First-principles data

compound, symmetry, system, method, remark, result
SnGe3SSe3, R3m, -, GGA-PBE, doubtful, directional harmonic mean hole mass ⟨1/mh*⟩⁻¹ 0.342 m₀
ScInAl2O6, R3, "-4.5% uniaxial strain along [0001], other dimensions held", GGA-PBE, -, directional harmonic mean hole mass ⟨1/mh*⟩⁻¹ 0.907 m₀; E_strain 16.97 meV atom⁻¹; uniaxial stress (tension positive) -11.37 GPa
Hf2ZrTiO8, Pmm2, at 3 GPa, GGA-PBEsol, -, directional harmonic mean hole mass ⟨1/mh*⟩⁻¹ 1.596 m₀
Mg2Zn2S3Se, P3m1, -, revPBE, -, directional harmonic mean hole mass ⟨1/mh*⟩⁻¹ 0.446 m₀
Hf3SSe5, R3, -1% biaxial strain in the (0001) plane, DFT-LDA, -, directional harmonic mean hole mass ⟨1/mh*⟩⁻¹ 0.242 m₀
α-quartz germanium dioxide, -, -, LDA+U, doubtful, directional harmonic mean hole mass ⟨1/mh*⟩⁻¹ 4.808 m₀
Li4SrSe2I2, P4/mmm, -, GGA-PBEsol, -, directional harmonic mean hole mass ⟨1/mh*⟩⁻¹ 0.658 m₀; G_VRH 10.72 GPa; aggregate Young's modulus Y (VRH) 28.04 GPa; c11 43.22 GPa; c12 19.97 GPa
MoWTe4, P-6m2, -, DFT-LDA, doubtful, directional harmonic mean hole mass ⟨1/mh*⟩⁻¹ 1.196 m₀
Sn2SSe3, -, two-dimensional (2D) nanosheet, GGA-PBE, -, directional harmonic mean hole mass ⟨1/mh*⟩⁻¹ 0.365 m₀
barium titanate, C222_1, -, GGA-PBEsol, -, directional harmonic mean hole mass ⟨1/mh*⟩⁻¹ 2.094 m₀
Mg3HgO4, Cm, -, DFT-LDA, doubtful, directional harmonic mean hole mass ⟨1/mh*⟩⁻¹ 2.370 m₀
zircon lutetium orthovanadate, -, -, r2SCAN+rVV10, -, directional harmonic mean hole mass ⟨1/mh*⟩⁻¹ 4.211 m₀